Relaxed structures from a DFT study of the step SiH4(g) → SiH3* + H* (at the two atoms of one dimer (bare Ge and bare Ge)) on otherwise Cl-covered Ge(001)-2×1

They can include metastable forms, forms that only their symmetry keeps from distorting, and reference structures, such as a clean host or a free molecule. Many lattices were held, and may come from another functional. Learned potentials proposed many of the starting structures, and made any amorphous part.

A slab (14 Cl, 112 Ge, 36 H and 1 Si atoms), relaxed in r2SCAN+rVV10 with the first 64 atoms held:
163
Lattice="16.001 0 0 0 16.001 0 0 0 23" pbc="T T F"
H 2 0.829 4.75
H 6 0.829 4.75
H 10.001 0.829 4.75
H 14.001 0.829 4.75
H 2 3.171 4.75
H 6 3.171 4.75
H 10.001 3.171 4.75
H 14.001 3.171 4.75
H 2 4.829 4.75
H 6 4.829 4.75
H 10.001 4.829 4.75
H 14.001 4.829 4.75
H 2 7.171 4.75
H 6 7.171 4.75
H 10.001 7.171 4.75
H 14.001 7.171 4.75
H 2 8.83 4.75
H 6 8.83 4.75
H 10.001 8.83 4.75
H 14.001 8.83 4.75
H 2 11.172 4.75
H 6 11.172 4.75
H 10.001 11.172 4.75
H 14.001 11.172 4.75
H 2 12.83 4.75
H 6 12.83 4.75
H 10.001 12.83 4.75
H 14.001 12.83 4.75
H 2 15.172 4.75
H 6 15.172 4.75
H 10.001 15.172 4.75
H 14.001 15.172 4.75
Ge 2 2 5.75
Ge 6 2 5.75
Ge 10.001 2 5.75
Ge 14.001 2 5.75
Ge 2 6 5.75
Ge 6 6 5.75
Ge 10.001 6 5.75
Ge 14.001 6 5.75
Ge 2 10.001 5.75
Ge 6 10.001 5.75
Ge 10.001 10.001 5.75
Ge 14.001 10.001 5.75
Ge 2 14.001 5.75
Ge 6 14.001 5.75
Ge 10.001 14.001 5.75
Ge 14.001 14.001 5.75
Ge 0 2 7.164
Ge 4 2 7.164
Ge 8.001 2 7.164
Ge 12.001 2 7.164
Ge 0 6 7.164
Ge 4 6 7.164
Ge 8.001 6 7.164
Ge 12.001 6 7.164
Ge 0 10.001 7.164
Ge 4 10.001 7.164
Ge 8.001 10.001 7.164
Ge 12.001 10.001 7.164
Ge 0 14.001 7.164
Ge 4 14.001 7.164
Ge 8.001 14.001 7.164
Ge 12.001 14.001 7.164
Ge 4.025 -0.001 8.58
Ge 7.973 0 8.578
Ge 12.024 0 8.58
Ge 15.973 0 8.579
Ge 4.031 4.001 8.58
Ge 7.979 4 8.58
Ge 12.026 4 8.581
Ge 15.97 4.002 8.582
Ge 4.029 8 8.577
Ge 7.977 8 8.575
Ge 12.03 8 8.576
Ge 15.973 8 8.579
Ge 4.027 11.999 8.581
Ge 7.973 12.003 8.577
Ge 12.027 12.001 8.58
Ge 15.971 12 8.581
Ge 9.997 0.001 9.925
Ge 2 3.997 9.919
Ge 10.003 4.005 9.929
Ge 2.001 8 9.918
Ge 10.003 8 9.916
Ge 1.998 11.999 9.924
Ge 9.999 12.004 9.92
Ge 1.998 15.998 9.924
Ge 5.999 0 10.069
Ge 14 0 10.068
Ge 6.007 4.003 10.072
Ge 13.995 4.007 10.079
Ge 6.002 8 10.064
Ge 14.001 8 10.07
Ge 6.003 11.998 10.072
Ge 13.997 11.996 10.077
Ge 1.999 1.998 11.303
Ge 9.997 2.001 11.307
Ge 2.003 5.998 11.298
Ge 10.008 6.007 11.305
Ge 1.999 9.997 11.304
Ge 9.999 10.002 11.289
Ge 1.998 13.999 11.308
Ge 9.996 14.002 11.305
Ge 6.002 2 11.53
Ge 13.998 1.999 11.53
Ge 6.019 6.007 11.531
Ge 13.984 6.011 11.546
Ge 6.015 9.994 11.53
Ge 13.986 9.992 11.54
Ge 5.999 14.001 11.531
Ge 13.999 14.002 11.53
Ge 0.086 1.997 12.85
Ge 3.913 1.998 12.849
Ge 0.088 5.999 12.844
Ge 3.923 5.994 12.838
Ge 3.921 10.003 12.841
Ge 8.109 9.961 12.847
Ge 11.885 9.952 12.85
Ge 11.912 14.003 12.85
Ge 8.085 2.003 12.858
Ge 11.912 2.004 12.851
Ge 8.11 6.044 12.854
Ge 11.893 6.062 12.879
Ge 0.083 9.994 12.852
Ge 0.084 13.999 12.855
Ge 3.912 14 12.854
Ge 8.083 14.001 12.857
Ge 0.738 -0.001 14.112
Ge 3.262 0 14.111
Ge 8.737 0 14.115
Ge 11.263 0.002 14.113
Ge 0.739 4 14.102
Ge 3.263 4 14.104
Ge 8.74 4.022 14.086
Ge 11.263 4.018 14.086
Ge 0.764 7.992 14.101
Ge 3.283 7.997 14.09
Ge 0.736 11.993 14.108
Ge 3.262 11.996 14.109
Ge 8.737 11.981 14.082
Ge 11.258 11.985 14.073
Ge 8.764 8.005 14.166
Ge 11.272 8.02 14.239
H 8.172 8.009 15.582
Cl 4.006 0.002 16.136
Cl 4.005 4.004 16.13
Cl 11.97 3.974 16.132
Cl 15.986 4.002 16.125
Cl 8.02 4.068 16.126
Cl 0.069 7.961 16.149
Cl 4.055 7.99 16.109
Cl 8.022 11.923 16.123
Cl 4.004 11.989 16.135
Cl 11.949 11.987 16.128
Cl 15.98 11.973 16.131
Cl 7.993 15.994 16.141
Cl 12.011 15.99 16.137
Cl 15.996 15.999 16.137
H 13.262 9.141 16.437
Si 12.128 8.194 16.472
H 12.558 6.854 16.925
H 11.02 8.714 17.306

A slab (14 Cl, 112 Ge, 36 H and 1 Si atoms), relaxed in rev-vdW-DF2 with the first 64 atoms held:
163
Lattice="16.001 0 0 0 16.001 0 0 0 23" pbc="T T F"
H 2 0.829 4.75
H 6 0.829 4.75
H 10.001 0.829 4.75
H 14.001 0.829 4.75
H 2 3.171 4.75
H 6 3.171 4.75
H 10.001 3.171 4.75
H 14.001 3.171 4.75
H 2 4.829 4.75
H 6 4.829 4.75
H 10.001 4.829 4.75
H 14.001 4.829 4.75
H 2 7.171 4.75
H 6 7.171 4.75
H 10.001 7.171 4.75
H 14.001 7.171 4.75
H 2 8.83 4.75
H 6 8.83 4.75
H 10.001 8.83 4.75
H 14.001 8.83 4.75
H 2 11.172 4.75
H 6 11.172 4.75
H 10.001 11.172 4.75
H 14.001 11.172 4.75
H 2 12.83 4.75
H 6 12.83 4.75
H 10.001 12.83 4.75
H 14.001 12.83 4.75
H 2 15.172 4.75
H 6 15.172 4.75
H 10.001 15.172 4.75
H 14.001 15.172 4.75
Ge 2 2 5.75
Ge 6 2 5.75
Ge 10.001 2 5.75
Ge 14.001 2 5.75
Ge 2 6 5.75
Ge 6 6 5.75
Ge 10.001 6 5.75
Ge 14.001 6 5.75
Ge 2 10.001 5.75
Ge 6 10.001 5.75
Ge 10.001 10.001 5.75
Ge 14.001 10.001 5.75
Ge 2 14.001 5.75
Ge 6 14.001 5.75
Ge 10.001 14.001 5.75
Ge 14.001 14.001 5.75
Ge 0 2 7.164
Ge 4 2 7.164
Ge 8.001 2 7.164
Ge 12.001 2 7.164
Ge 0 6 7.164
Ge 4 6 7.164
Ge 8.001 6 7.164
Ge 12.001 6 7.164
Ge 0 10.001 7.164
Ge 4 10.001 7.164
Ge 8.001 10.001 7.164
Ge 12.001 10.001 7.164
Ge 0 14.001 7.164
Ge 4 14.001 7.164
Ge 8.001 14.001 7.164
Ge 12.001 14.001 7.164
Ge 4.022 0 8.622
Ge 7.977 0 8.621
Ge 12.021 0 8.622
Ge 15.978 0 8.621
Ge 4.027 4.001 8.624
Ge 7.981 4 8.622
Ge 12.024 3.999 8.623
Ge 15.972 4.003 8.626
Ge 4.023 8 8.62
Ge 7.978 8 8.618
Ge 12.028 8 8.618
Ge 15.977 8.001 8.621
Ge 4.024 11.999 8.625
Ge 7.976 12.003 8.619
Ge 12.024 12.001 8.622
Ge 15.972 11.999 8.625
Ge 9.997 0.001 10.017
Ge 2 3.998 10.012
Ge 10.003 4.001 10.018
Ge 2 8 10.013
Ge 10.004 8 10.003
Ge 1.997 12 10.016
Ge 9.999 12.007 10.011
Ge 1.999 15.999 10.016
Ge 5.999 0.001 10.14
Ge 14.001 0 10.138
Ge 6.008 4.004 10.145
Ge 6 8 10.135
Ge 14.003 8.001 10.142
Ge 6.005 11.998 10.145
Ge 13.995 4.011 10.154
Ge 13.995 11.99 10.153
Ge 1.999 1.999 11.443
Ge 9.995 2 11.446
Ge 2.003 5.998 11.438
Ge 10.011 6.005 11.435
Ge 1.996 9.999 11.444
Ge 9.997 10.002 11.42
Ge 1.998 13.999 11.445
Ge 9.995 14.003 11.445
Ge 6.002 2 11.638
Ge 13.999 1.999 11.635
Ge 6.024 6.008 11.639
Ge 6.019 9.993 11.638
Ge 5.999 14.002 11.637
Ge 13.998 14.001 11.636
Ge 13.982 6.015 11.658
Ge 13.98 9.986 11.656
Ge 0.07 1.998 13.014
Ge 3.928 2 13.013
Ge 8.068 2.003 13.024
Ge 11.928 2.003 13.011
Ge 0.074 6 13.011
Ge 3.941 5.992 12.999
Ge 8.103 6.053 13.012
Ge 11.904 6.075 13.041
Ge 8.098 9.947 13.008
Ge 11.889 9.932 13.014
Ge 0.066 9.992 13.022
Ge 3.937 10.008 13.001
Ge 0.068 13.999 13.015
Ge 3.927 14.001 13.015
Ge 8.066 13.999 13.021
Ge 11.927 14.001 13.012
Ge 3.276 0.001 14.321
Ge 8.725 -0.001 14.326
Ge 11.28 0.002 14.322
Ge 0.724 3.999 14.317
Ge 3.278 4.002 14.318
Ge 8.727 4.028 14.29
Ge 11.28 4.022 14.288
Ge 0.761 7.99 14.315
Ge 3.311 8 14.297
Ge 0.721 11.996 14.319
Ge 3.276 11.999 14.32
Ge 8.719 11.973 14.284
Ge 11.269 11.978 14.275
Ge 0.723 15.999 14.321
Ge 8.759 8.001 14.367
Ge 11.277 8.014 14.449
H 8.134 8.004 15.785
Cl 4.144 8 16.324
Cl 7.977 11.901 16.347
Cl 4.054 0.001 16.363
Cl 4.057 4.004 16.362
Cl 12.016 3.971 16.356
Cl 15.935 3.996 16.358
Cl 7.977 4.098 16.351
Cl 0.05 7.942 16.391
Cl 4.053 11.997 16.364
Cl 11.984 11.997 16.353
Cl 15.928 11.987 16.359
Cl 7.954 15.999 16.372
Cl 12.062 15.997 16.363
Cl 15.951 15.997 16.366
H 13.291 9.173 16.625
Si 12.174 8.193 16.684
H 12.639 6.844 17.112
H 11.056 8.687 17.539

A slab (14 Cl, 112 Ge, 36 H and 1 Si atoms), relaxed in PBEsol with the first 64 atoms held:
163
Lattice="16.001 0 0 0 16.001 0 0 0 23" pbc="T T F"
H 2 0.829 4.75
H 6 0.829 4.75
H 10.001 0.829 4.75
H 14.001 0.829 4.75
H 2 3.171 4.75
H 6 3.171 4.75
H 10.001 3.171 4.75
H 14.001 3.171 4.75
H 2 4.829 4.75
H 6 4.829 4.75
H 10.001 4.829 4.75
H 14.001 4.829 4.75
H 2 7.171 4.75
H 6 7.171 4.75
H 10.001 7.171 4.75
H 14.001 7.171 4.75
H 2 8.83 4.75
H 6 8.83 4.75
H 10.001 8.83 4.75
H 14.001 8.83 4.75
H 2 11.172 4.75
H 6 11.172 4.75
H 10.001 11.172 4.75
H 14.001 11.172 4.75
H 2 12.83 4.75
H 6 12.83 4.75
H 10.001 12.83 4.75
H 14.001 12.83 4.75
H 2 15.172 4.75
H 6 15.172 4.75
H 10.001 15.172 4.75
H 14.001 15.172 4.75
Ge 2 2 5.75
Ge 6 2 5.75
Ge 10.001 2 5.75
Ge 14.001 2 5.75
Ge 2 6 5.75
Ge 6 6 5.75
Ge 10.001 6 5.75
Ge 14.001 6 5.75
Ge 2 10.001 5.75
Ge 6 10.001 5.75
Ge 10.001 10.001 5.75
Ge 14.001 10.001 5.75
Ge 2 14.001 5.75
Ge 6 14.001 5.75
Ge 10.001 14.001 5.75
Ge 14.001 14.001 5.75
Ge 0 2 7.164
Ge 4 2 7.164
Ge 8.001 2 7.164
Ge 12.001 2 7.164
Ge 0 6 7.164
Ge 4 6 7.164
Ge 8.001 6 7.164
Ge 12.001 6 7.164
Ge 0 10.001 7.164
Ge 4 10.001 7.164
Ge 8.001 10.001 7.164
Ge 12.001 10.001 7.164
Ge 0 14.001 7.164
Ge 4 14.001 7.164
Ge 8.001 14.001 7.164
Ge 12.001 14.001 7.164
Ge 4.026 0 8.592
Ge 7.977 0 8.592
Ge 12.023 0 8.594
Ge 15.975 0 8.591
Ge 4.031 4.001 8.594
Ge 7.98 4.001 8.593
Ge 12.027 3.999 8.593
Ge 15.969 4.003 8.596
Ge 4.027 8 8.588
Ge 7.976 8 8.587
Ge 12.027 8 8.588
Ge 15.974 8 8.59
Ge 4.029 11.999 8.595
Ge 7.975 12.003 8.589
Ge 12.028 12.002 8.592
Ge 15.971 11.999 8.596
Ge 2 4 9.946
Ge 2.001 8 9.945
Ge 10.001 7.998 9.942
Ge 10 12.006 9.946
Ge 2 -0.001 9.952
Ge 9.999 0 9.959
Ge 10.005 4 9.956
Ge 1.999 12.001 9.951
Ge 6.001 0.001 10.088
Ge 14 -0.001 10.089
Ge 6.009 4.006 10.094
Ge 13.994 4.009 10.102
Ge 6.001 8 10.083
Ge 14.001 7.999 10.087
Ge 6.006 11.997 10.094
Ge 13.996 11.992 10.1
Ge 2 2.001 11.348
Ge 2.004 6 11.343
Ge 10.012 6.003 11.344
Ge 1.997 9.998 11.346
Ge 9.997 10.002 11.324
Ge 9.999 2 11.358
Ge 1.999 14 11.352
Ge 9.999 14 11.356
Ge 6.004 2.001 11.558
Ge 14 2 11.56
Ge 6.022 6.01 11.564
Ge 13.98 6.014 11.577
Ge 6.017 9.991 11.561
Ge 13.98 9.987 11.572
Ge 6.002 14.001 11.559
Ge 13.999 14 11.561
Ge 0.082 1.997 12.899
Ge 3.92 2.002 12.894
Ge 8.079 2.003 12.91
Ge 11.92 2.003 12.903
Ge 0.082 5.999 12.889
Ge 3.928 5.999 12.886
Ge 8.112 6.045 12.895
Ge 11.896 6.069 12.93
Ge 11.881 9.938 12.892
Ge 0.076 9.993 12.897
Ge 3.924 10.004 12.886
Ge 8.107 9.953 12.889
Ge 0.081 13.999 12.903
Ge 3.92 14.001 12.898
Ge 8.078 13.997 12.907
Ge 11.92 13.998 12.905
Ge 8.738 4.025 14.146
Ge 11.264 4.021 14.145
Ge 8.733 11.972 14.138
Ge 11.257 11.971 14.129
Ge 3.268 0.003 14.168
Ge 11.263 0 14.176
Ge 0.742 4.001 14.162
Ge 3.267 4.005 14.163
Ge 0.757 7.993 14.158
Ge 3.28 8.001 14.152
Ge 8.772 8.001 14.209
Ge 0.738 11.992 14.166
Ge 3.264 11.998 14.166
Ge 0.743 15.999 14.172
Ge 8.737 15.999 14.178
Ge 11.267 8.017 14.299
H 8.171 8.006 15.63
Cl 4.004 0.009 16.206
Cl 0.007 4.007 16.202
Cl 4.002 4.016 16.202
Cl 11.961 3.986 16.206
Cl 8.02 4.088 16.196
Cl 0.05 7.968 16.213
Cl 4.036 8.001 16.187
Cl 8.02 11.907 16.19
Cl 11.953 11.93 16.193
Cl 0.004 11.974 16.207
Cl 3.992 11.985 16.207
Cl 0.022 15.997 16.215
Cl 8.018 15.993 16.221
Cl 11.989 15.987 16.217
Si 12.09 8.174 16.548
H 13.282 9.07 16.535
H 12.44 6.797 17.01
H 10.978 8.752 17.364
